DFT results

r2SCAN+rVV10 run on amorphous LaAlO3, one He atom, at one cell's bottleneck, in a ring of 2 Al, 2 La and 4 O atoms, centred 1.2 Å from the nearest atom of the undisturbed glass, closest contact He to O 2.18 Å, at the transition state (remark: a learned potential made the glass; bonds of the glass change) finished: Bader effective charge of helium = -0.04 e, max. glass-atom displacement = 1.00 Å, strain energy stored in the glass = 0.53 eV